Computed values

r2SCAN run on Ti2Rh3Pd3 (Pmmm, No. 47) finished: optical dielectric constant (real part, 633 nm) = 5.1, imaginary relative permittivity (2nk) at 633 nm = 44
r2SCAN run on Y4CuSn8 (Pmm2, No. 25) finished: optical dielectric constant (real part, 633 nm) = -1.4, imaginary relative permittivity (2nk) at 633 nm = 20
r2SCAN run on BaPdIn2Si (I4mm) finished: optical dielectric constant (real part, 633 nm) = 2.2, imaginary relative permittivity (2nk) at 633 nm = 22
r2SCAN run on Sr3Ga4Sn2 (C2/m, No. 12) finished: optical dielectric constant (real part, 633 nm) = 12, imaginary relative permittivity (2nk) at 633 nm = 24
r2SCAN run on Ca2ZnAl7 (P-4m2, No. 115) finished: optical dielectric constant (real part, 633 nm) = 8.6, imaginary relative permittivity (2nk) at 633 nm = 36
r2SCAN run on Nb4MoRh (P2/m) finished: optical dielectric constant (real part, 633 nm) = -13, imaginary relative permittivity (2nk) at 633 nm = 34
r²SCAN+rVV10 run on ZnPt3O8 (R-3m, No. 166) finished: optical dielectric constant (real part, 633 nm) = 4.9, imaginary relative permittivity (2nk) at 633 nm = 2.5
r2SCAN run on Y3Ni2IrIn3 (P-62m, No. 189) finished: optical dielectric constant (real part, 633 nm) = 0.62, imaginary relative permittivity (2nk) at 633 nm = 15
r2SCAN run on SrCu2Al2 (P4/nmm, No. 129) finished: optical dielectric constant (real part, 633 nm) = -14, imaginary relative permittivity (2nk) at 633 nm = 12
r²SCAN+rVV10 run on Y4Sb2PSe (P2/m, No. 10) finished: optical dielectric constant (real part, 633 nm) = 8.0, imaginary relative permittivity (2nk) at 633 nm = 8.2
r2SCAN run on AgCo4Se8 (F-43m) finished: optical dielectric constant (real part, 633 nm) = 4.9, imaginary relative permittivity (2nk) at 633 nm = 13
r2SCAN run on HfTiB3 (Cmcm, No. 63) finished: optical dielectric constant (real part, 633 nm) = 4.5, imaginary relative permittivity (2nk) at 633 nm = 22
r2SCAN run on Ca2PtAu (Amm2) finished: optical dielectric constant (real part, 633 nm) = 4.5, imaginary relative permittivity (2nk) at 633 nm = 16
r2SCAN run on YPd2Au6 (C2/m, No. 12) finished: optical dielectric constant (real part, 633 nm) = -4.5, imaginary relative permittivity (2nk) at 633 nm = 16
r2SCAN run on Pd4Pt4Bi (I4/mmm, No. 139) finished: optical dielectric constant (real part, 633 nm) = -16, imaginary relative permittivity (2nk) at 633 nm = 26
r2SCAN run on LaAg2Sn2 (P21/m, No. 11) finished: optical dielectric constant (real part, 633 nm) = -0.48, imaginary relative permittivity (2nk) at 633 nm = 20
r2SCAN run on SrYAu (P4/nmm, No. 129) finished: optical dielectric constant (real part, 633 nm) = -4.2, imaginary relative permittivity (2nk) at 633 nm = 15
r2SCAN run on ZrCuAu (P-6m2, No. 187) finished: optical dielectric constant (real part, 633 nm) = -6.6, imaginary relative permittivity (2nk) at 633 nm = 22
r²SCAN+U run on Cu3Ru4O12 (Im-3, No. 204) finished: optical dielectric constant (real part, 633 nm) = 6.8, imaginary relative permittivity (2nk) at 633 nm = 7.3
r2SCAN run on Sc2PtAg (P4/mmm, No. 123) finished: optical dielectric constant (real part, 633 nm) = -4.4, imaginary relative permittivity (2nk) at 633 nm = 6.5
r2SCAN run on Ni2FeS4 (Fd-3m, No. 227) finished: optical dielectric constant (real part, 633 nm) = 7.3, imaginary relative permittivity (2nk) at 633 nm = 18
r2SCAN run on Ag2Au8In (C2/m, No. 12) finished: optical dielectric constant (real part, 633 nm) = -16, imaginary relative permittivity (2nk) at 633 nm = 6.4
r2SCAN run on ScRhSb2 (P-3m1, No. 164) finished: optical dielectric constant (real part, 633 nm) = 6.6, imaginary relative permittivity (2nk) at 633 nm = 22
r2SCAN run on Hf2Al4C5 (R-3m, No. 166) finished: optical dielectric constant (real part, 633 nm) = 11, imaginary relative permittivity (2nk) at 633 nm = 12